* VBi2O4 (P-1): r²SCAN+U+rVV10 volume 16.2 A^3/atom
* TiFeBe4 (P63mc): DFT-r2SCAN volume 9.3 A^3/atom
* Ti4ScN5 (R-3m): DFT-r2SCAN volume 9.8 A^3/atom
* Co2VGe (Fm-3m): DFT-r2SCAN volume 11.7 A^3/atom
* La4O5 (P-3m1): DFT-r2SCAN volume 18.5 A^3/atom
* CuMgFeTiO5 (P21): r²SCAN+U volume 11.3 A^3/atom
* CuMn3Po4 (I-42m): DFT-r2SCAN volume 32.8 A^3/atom
* VYLiO4 (Cmcm): DFT-r2SCAN volume 12.6 A^3/atom
* GaRu4Fe3 (Im-3m): DFT-r2SCAN volume 13.1 A^3/atom
* Y9C (P21/m): DFT-r2SCAN volume 30.6 A^3/atom
* FeScTaO5 (P21/c): r²SCAN+U volume 11.7 A^3/atom
* Pd8Si (P4/mmm): DFT-r2SCAN volume 15.1 A^3/atom
* BeWB (Cmcm): DFT-r2SCAN volume 10.3 A^3/atom
* VTi3N5 (Cm): DFT-PBEsol volume 9.7 A^3/atom
* Mo4HfC5 (R-3m): DFT-PBEsol volume 10.4 A^3/atom
* NbLaO3 (P2_1): r²SCAN+rVV10 volume 14.0 A^3/atom